Crystal	System	Functional	Remark	Result
pristine β-Si3N4(0001)	N atom (in C6H18N3Ti; bonded to 2 C and Ti, and to Si of the surface; one of 2 alike) of reacted Ti(NMe2)4 (split into C6H18N3Ti (on N and Si) and C2H6N (on Si)), 0.67 nm⁻² coverage	PBEsol ΔSCF on r2SCAN+rVV10 geometries	not checked against measurements; the surface is metastable, as it has a lower form; other products may be lower	N 1s binding energy shift relative to N bonded to 2 C and Ti in gas-phase TDMAT 1.62 eV
Si3N4-covered Si(001)	N atom (bonded to 1 H at 1.03 Å and 3 Si at 1.84 to 1.89 Å; 3.4 Å from the defect's centre; 1.4 Å into the amorphous Si3N4 from the interface) at interstitial H (charge +1; 0.4 Å into the amorphous Si3N4 from the interface) in a stack	HSE06 ΔSCF	atoms' shifts narrowly missed their lab check; one small model of the interface; a bond of the stack has broken	N 1s BE shift vs. the same atom without the defect 2.29 eV
bare Ta(110) surface	N atom (bonded to 2 C and Si, and to Ta of the surface) of intact adsorbed SiMe3(NMe2), 0.81 nm⁻² coverage	PBEsol ΔSCF on r2SCAN+rVV10 geometries	not checked against measurements	core-level N 1s binding-energy shift (relative to N bonded to 2 C and Si in gaseous SiMe3(NMe2), after adding the adsorbate-free surface's work function) 0.79 eV
α-cristobalite SiO2(101) with 4.9 Q³ silanols/nm²	N atom (in C12H31GaN3; bonded to 2 C and Ga) of reacted Ga(NEt2)3 (turned into C12H31GaN3 (with H from the slab, on O)), 0.61 nm⁻² coverage	r2SCAN ΔSCF on r2SCAN+rVV10 geometries	not checked against measurements; other products may be lower	core-level N 1s binding-energy shift (relative to N bonded to 2 C and Ga in gaseous Ga(NEt2)3) -0.03 eV; initial-state part of the N 1s shift (relative to N bonded to 2 C and Ga in gaseous Ga(NEt2)3) 0.41 eV; final-state (screening) part of the N 1s shift (relative to N bonded to 2 C and Ga in gaseous Ga(NEt2)3) -0.44 eV
aluminum nitride (AlN)	complex of Ca at the Al position and the N vacancy, charge 0, atom: N with 3 Al at 1.83 to 1.84 Å and 1 Ca at 2.20 Å, 2.2 Å from the defect	HSE06 ΔSCF on r2SCAN geometries	such values missed their lab check	N 1s BE shift vs. pristine crystal -1.03 eV
F-covered Si(100)-p(2×1) with all dimers doubly occupied (one F per dimer Si)	N atom (bonded to 2 C and Hf; N-C 1.45 Å, N-Hf 2.00 Å) of intact adsorbed HfCp(NMe2)3, 0.85 nm⁻² coverage	PBEsol ΔSCF on r2SCAN+rVV10 geometries	not checked against measurements; partly dissociated, with a bond stretched by over 18%; at best metastable, as a reacted form is lower	nitrogen 1s core-electron binding-energy shift relative to N bonded to 2 C and Hf in gaseous HfCp(NMe2)3, averaged over 3 such atoms 1.05 eV
non-crystalline Al2O3 carrying 7.2 OH per nm² of surface	N atom (in C16H41HfN4; bonded to H, 2 C and Hf) of reacted Hf(NEt2)4 (turned into C16H41HfN4 (with H from the slab, on O)), 0.45 nm⁻² coverage	r2SCAN ΔSCF on r2SCAN+rVV10 geometries	not checked against measurements; one small patch, and a learned potential made the glass; the surface is metastable, as it has a lower form; other products may be lower	core-level shift of N 1s, referenced to N bonded to 2 C and Hf in isolated gas-phase Hf(NEt2)4 1.70 eV; initial-state part of the N 1s shift (relative to N bonded to 2 C and Hf in gaseous Hf(NEt2)4) 1.68 eV; final-state (screening) part of the N 1s shift (relative to N bonded to 2 C and Hf in gaseous Hf(NEt2)4) 0.02 eV
Si3N4 on the polar faces of Al0.25Ga0.75N	N atom (bonded to 1 H at 1.02 Å and 2 Si at 1.75 to 1.81 Å; 2.7 Å from the defect's centre; 2.2 Å into the amorphous Si3N4 from the interface at the N face (000-1) of Al0.25Ga0.75N) at an N vacancy (charge 0; spin moment 1 μB; 3.7 Å into the amorphous Si3N4 from the interface at the N face (000-1) of Al0.25Ga0.75N) in a stack	HSE06 ΔSCF	atoms' shifts narrowly missed their lab check; one small model of the interface; the mean of any spin-split line; the carrier is trapped on other atoms nearby; includes this model's interface dipole	N 1s XPS chemical shift relative to the average binding energy inside defect-free Al0.25Ga0.75N 0.57 eV
structurally distorted (100)-oriented cubic TaN with a bare surface	N atom (bonded to 2 C and Zr, and to Ta of the surface; N-C 1.47 to 1.48 Å, N-Zr 2.33 Å, N-surface Ta 2.33 Å; one of 2 alike) of intact adsorbed Zr(NEtMe)4, 0.65 nm⁻² coverage	PBEsol ΔSCF on r2SCAN+rVV10 geometries	not checked against measurements; the thin slab distorts; the surface is metastable, as it has a lower form; the slab is probably too thin, so it may be 0.4 eV off; the hole is probably overscreened in this small cell	core-level N 1s binding-energy shift (relative to N bonded to 2 C and Zr in gaseous Zr(NEtMe)4, after adding the adsorbate-free surface's work function) -0.22 eV
gallium(III) nitride (GaN)	interstitial Ta atom, charge +3, atom: N with 1 Ta at 1.97 Å and 3 Ga at 1.98 to 1.99 Å, 2.0 Å from the defect	HSE06 ΔSCF on r2SCAN geometries	such values missed their lab check; metastable, as the same atoms form a lower defect	N 1s BE shift vs. pristine crystal 1.31 eV
OH-terminated m-ZrO2(001) (7.5 bridging OH nm⁻²)	N atom (in C8H24N4Ta; bonded to 2 C and Ta; one of 2 alike) of the adsorbed product of the step O-H* + Ta(NMe2)5 → O-Ta(NMe2)4* + HNMe2, 0.93 nm⁻² coverage	PBEsol ΔSCF on r2SCAN+rVV10 geometries	not checked against measurements; the product may have lower forms	N 1s core-level shift referenced to N with 2 C neighbours and one Ta neighbour in Ta(NMe2)5 vapour, averaged over 5 such atoms -0.13 eV
clean Si0.5Ge0.5(100)-p(2×2) with buckled dimers	N atom (bonded to 2 C and Si) of intact adsorbed SiMe2(NMe2)2, 0.82 nm⁻² coverage	PBEsol ΔSCF on r2SCAN+rVV10 geometries	not checked against measurements; one random arrangement of the alloy; at best metastable, as a reacted form is lower	N 1s BE shift referenced to N attached to 2 C and one Si in BDMADMS vapor 0.77 eV